Simulation summary

DFT (r2SCAN) run on LiRh2As (space group Fm-3m) finished: G = 76 GPa, E = 201 GPa
DFT (r2SCAN) run on Be4 C5 Ti3 (space group R-3m) finished: line resistivity at 8 nm linewidth and 300 K (square cross-section, r2SCAN) = 41.8 μΩ cm
r2SCAN with the coupling to phonons run on N4 O1 Ti5 (space group R-3m), spin-orbit: if heavy finished: r2SCAN electronic specific heat coefficient γ, including any spin-orbit correction = 26.19 mJ/(mol K²)
DFT (r2SCAN) run on Be3 O5 Ti1 (space group P21) finished: G = 100 GPa, E = 248 GPa
DFT (r2SCAN) run on Be4 Li2 Pd1 Pt1 (space group P4/mmm) finished: net magnetization = 0.00 μ_B/atom
r2SCAN+rVV10 run on Bi1 Sc2 Te1 (space group Pbcm), (010) surface finished: surface energy per unit area = 0.92 J m-2
DFT (r2SCAN) run on BaSrSn (space group Pnma), (112) surface finished: surface energy per unit area = 0.59 J m-2
r2SCAN+rVV10 run on Cs2TeSe2 (space group Cmc21) finished: average volume per atom = 38.5 Å^3/atom
r2SCAN+rVV10 run on ordered Hg0.25Zn0.75S (space group P-43m) finished: heat of formation = -0.77 eV/atom
DFT (r2SCAN) run on Mn16Ge3SbTe8 (space group Cm) finished: K0 = 18 GPa
DFT (r2SCAN) run on RbFe3Te3 (space group P21/m) finished: maximum atomic magnetic moment μ_max = 2.91 μB, μ_0M_s = 0.48 T
r2SCAN+rVV10 run on MgB4 (magnesium tetraboride) (space group P6/mmm) finished: net magnetization = 0.00 μ_B/atom